DD-r²SCAN gives a Ru_Hf center in monoclinic HfO2 [#14] (spin magnetic moments of 3 and 2 μB in charge states +1 and 0, respectively) (remark: the host also self-traps holes; such values missed their lab check) an emission FWHM at 0 K for hole capture in charge state 0 of 0.49 eV.